Calculations on the strontium bismuth antimonide SrBiSb in Cmcm, #63 with r²SCAN+rVV10 yield a n(Sb 5p) per atom summed over filled states of 3.9 and an antimony 5p band centre (filled states only, Fermi level at zero) of -2.76 eV.

With r2SCAN, we obtain for the titanium nickel silicide TiNi$_{12}$Si$_3$ in P4/mmm, #123 a n(Ti 3d) per atom summed over filled states of 3.0, a titanium 3d band centre (filled states only, Fermi level at zero) of -2.86 eV, a n(Ni 3d) per atom summed over filled states of 8.9, a nickel 3d band centre (filled states only, Fermi level at zero) of -2.17 eV, a n(Si 3p) per atom summed over filled states of 3.0 and a silicon 3p band centre (filled states only, Fermi level at zero) of -5.11 eV.

With r²SCAN+rVV10, we obtain for RaAgBr3 in C2/m a n(Ag 4d) per atom summed over filled states of 9.9, an occupied Ag 4d band center relative to the valence band maximum of -2.03 eV, a n(Br 4p) per atom summed over filled states of 5.7 and an occupied Br 4p band center relative to the valence band maximum of -1.98 eV.

Calculations on intermetallic La$_8$AgZn$_2$ in C2/m, #12 with r2SCAN yield a n(La 5d) per atom summed over filled states of 2.4, a lanthanum 5d band centre (filled states only, Fermi level at zero) of -1.06 eV, a n(La 4f) per atom summed over filled states of 0.1, a lanthanum 4f band centre (filled states only, Fermi level at zero) of -0.72 eV, a n(Ag 4d) per atom summed over filled states of 9.7 and a silver 4d band centre (filled states only, Fermi level at zero) of -5.21 eV.

With r2SCAN, we obtain for intermetallic Nb$_2$NiIr$_5$ in Amm2, #38 a n(Nb 4d) per atom summed over filled states of 4.2, a niobium 4d band centre (filled states only, Fermi level at zero) of -3.44 eV, a n(Ni 3d) per atom summed over filled states of 8.8, a nickel 3d band centre (filled states only, Fermi level at zero) of -2.10 eV, a n(Ir 5d) per atom summed over filled states of 7.9 and an iridium 5d band centre (filled states only, Fermi level at zero) of -3.62 eV.

With r²SCAN+rVV10, we obtain for the tantalum vanadium selenide Ta$_3$VSe$_8$ in R$\bar{3}$m, #166 a n(Ta 5d) per atom summed over filled states of 3.8, a n(V 3d) per atom summed over filled states of 3.8, a vanadium 3d band centre (filled states only, Fermi level at zero) of -1.78 eV, a n(Se 4p) per atom summed over filled states of 4.4 and a selenium 4p band centre (filled states only, Fermi level at zero) of -3.46 eV.

Calculations on Sr2Ag3Zn in Fmmm with r2SCAN yield a n(Ag 4d) per atom summed over filled states of 9.9, a silver 4d band centre (filled states only, Fermi level at zero) of -5.03 eV, a n(Zn 3d) per atom summed over filled states of 10 and a zinc 3d band centre (filled states only, Fermi level at zero) of -7.57 eV.

With r2SCAN, we obtain for intermetallic RbKZnPb in Amm2, #38 a n(Pb 6s) per atom summed over filled states of 1.8, an occupied Pb 6s band center relative to the valence band maximum of -8.16 eV, a n(Pb 6p) per atom summed over filled states of 4.0 and an occupied Pb 6p band center relative to the valence band maximum of -1.17 eV.

With r2SCAN, we obtain for intermetallic Ba$_4$Mg$_3$Ga$_2$ in C2/m, #12 a n(Ba 5p) per atom summed over filled states of 6.0, a barium 5p band centre (filled states only, Fermi level at zero) of -14.23 eV, a n(Ga 4s) per atom summed over filled states of 1.7, a gallium 4s band centre (filled states only, Fermi level at zero) of -5.71 eV, a n(Ga 4p) per atom summed over filled states of 3.4 and a gallium 4p band centre (filled states only, Fermi level at zero) of -1.34 eV.

Calculations on the strontium molybdenum oxide Sr$_3$MoO$_6$ in C2/m, #12 with r2SCAN yield a n(Mo 4d) per atom summed over filled states of 3.3, an occupied Mo 4d band center relative to the valence band maximum of -3.91 eV, a n(O 2p) per atom summed over filled states of 5.1 and an occupied O 2p band center relative to the valence band maximum of -1.72 eV.

With r2SCAN, we obtain for Er$_2$SiO$_4$S in Cmce, #64 a n(S 3p) per atom summed over filled states of 4.8 and an occupied S 3p band center relative to the valence band maximum of -1.96 eV.

Calculations on the hafnium cobalt aluminum germanide Hf$_3$CoAl$_3$Ge$_2$ in P$\bar{6}$2m, #189 with r2SCAN yield a n(Ge 4s) per atom summed over filled states of 1.2, a germanium 4s band centre (filled states only, Fermi level at zero) of -9.98 eV, a n(Ge 4p) per atom summed over filled states of 3.1 and a germanium 4p band centre (filled states only, Fermi level at zero) of -4.02 eV.

Calculations on intermetallic La$_3$Ag in Imm2, #44 with r2SCAN yield a n(La 5d) per atom summed over filled states of 2.3, a lanthanum 5d band centre (filled states only, Fermi level at zero) of -0.94 eV, a n(La 4f) per atom summed over filled states of 0.1, a lanthanum 4f band centre (filled states only, Fermi level at zero) of -0.69 eV, a n(Ag 4d) per atom summed over filled states of 9.7 and a silver 4d band centre (filled states only, Fermi level at zero) of -4.95 eV.

Calculations on Ag4ICl3 in I-42m with r²SCAN+rVV10 yield a n(Ag 4d) per atom summed over filled states of 9.9, an occupied Ag 4d band center relative to the valence band maximum of -2.36 eV, a n(I 5p) per atom summed over filled states of 5.4, an occupied I 5p band center relative to the valence band maximum of -2.32 eV, a n(Cl 3p) per atom summed over filled states of 5.6 and an occupied Cl 3p band center relative to the valence band maximum of -3.49 eV.

Calculations on NbCs$_2$SCl$_5$ in I4mm, #107 with r²SCAN+rVV10 yield a n(Cs 5p) per atom summed over filled states of 6.0, an occupied Cs 5p band center relative to the valence band maximum of -6.23 eV, a n(Nb 4d) per atom summed over filled states of 3.6, a n(S 3p) per atom summed over filled states of 4.5, an occupied S 3p band center relative to the valence band maximum of -0.91 eV and a n(Cl 3p) per atom summed over filled states of 5.5.

With r2SCAN, we obtain for Co$_{21}$Ge$_2$B$_6$ in Fm$\bar{3}$m, #225 a n(Co 3d) per atom summed over filled states of 7.8, a cobalt 3d band centre (filled states only, Fermi level at zero) of -2.50 eV, a n(Ge 4s) per atom summed over filled states of 1.4, a germanium 4s band centre (filled states only, Fermi level at zero) of -9.74 eV, a n(Ge 4p) per atom summed over filled states of 3.1 and a germanium 4p band centre (filled states only, Fermi level at zero) of -4.60 eV.

Calculations on the lanthanum tungsten germanide LaWGe$_3$ in P6$_3$/mmc, #194 with r2SCAN yield a n(Ge 4s) per atom summed over filled states of 1.3, a germanium 4s band centre (filled states only, Fermi level at zero) of -9.35 eV, a n(Ge 4p) per atom summed over filled states of 2.7 and a germanium 4p band centre (filled states only, Fermi level at zero) of -3.67 eV.

Calculations on the cobalt nickel phosphide Co$_2$NiP in I$\bar{4}$, #82 with r2SCAN yield a n(Co 3d) per atom summed over filled states of 7.8, a cobalt 3d band centre (filled states only, Fermi level at zero) of -2.58 eV, a n(Ni 3d) per atom summed over filled states of 8.9, a nickel 3d band centre (filled states only, Fermi level at zero) of -2.32 eV, a n(P 3p) per atom summed over filled states of 3.8 and a phosphorus 3p band centre (filled states only, Fermi level at zero) of -6.14 eV.

With r2SCAN, we obtain for Ag$_4$TeS$_4$ in I4/m, #87 a n(Ag 4d) per atom summed over filled states of 9.7, a silver 4d band centre (filled states only, Fermi level at zero) of -3.57 eV, a n(Te 5s) per atom summed over filled states of 1.9, a tellurium 5s band centre (filled states only, Fermi level at zero) of -10.99 eV, a n(Te 5p) per atom summed over filled states of 3.4 and a n(S 3p) per atom summed over filled states of 4.8.

Calculations on FrAuTl2 in Cmcm with r2SCAN yield a n(Au 5d) per atom summed over filled states of 9.7, a gold 5d band centre (filled states only, Fermi level at zero) of -4.24 eV, a n(Tl 6s) per atom summed over filled states of 1.7, a thallium 6s band centre (filled states only, Fermi level at zero) of -6.05 eV, a n(Tl 6p) per atom summed over filled states of 1.8 and a thallium 6p band centre (filled states only, Fermi level at zero) of -2.51 eV.

Calculations on GdRaSi$_4$N$_7$ in P6$_3$mc, #186 with r2SCAN yield a n(Gd 5d) per atom summed over filled states of 1.4, an occupied Gd 5d band center relative to the valence band maximum of -3.08 eV, a n(Gd 4f) per atom summed over filled states of 7.1, an occupied Gd 4f band center relative to the valence band maximum of -2.85 eV, a n(Si 3p) per atom summed over filled states of 1.2 and an occupied Si 3p band center relative to the valence band maximum of -4.79 eV.

Calculations on intermetallic LaYRhPt in Amm2, #38 with r2SCAN yield a n(Rh 4d) per atom summed over filled states of 8.5, a rhodium 4d band centre (filled states only, Fermi level at zero) of -2.20 eV, a n(Pt 5d) per atom summed over filled states of 9.0 and a platinum 5d band centre (filled states only, Fermi level at zero) of -3.49 eV.

With r²SCAN+rVV10, we obtain for Cs3Pb2PaSe6 in C2/m a n(Pa 5f) per atom summed over filled states of 1.7, an occupied Pa 5f band center relative to the valence band maximum of -0.96 eV, a n(Se 4p) per atom summed over filled states of 4.7 and an occupied Se 4p band center relative to the valence band maximum of -1.56 eV.

Calculations on Bi$_2$Ac$_4$N$_2$S in C2/m, #12 with r²SCAN+rVV10 yield a n(Bi 6s) per atom summed over filled states of 1.6, a bismuth 6s band centre (filled states only, Fermi level at zero) of -10.43 eV, a n(Bi 6p) per atom summed over filled states of 3.4, a bismuth 6p band centre (filled states only, Fermi level at zero) of -1.87 eV, a n(Ac 6d) per atom summed over filled states of 1.6 and an actinium 6d band centre (filled states only, Fermi level at zero) of -2.80 eV.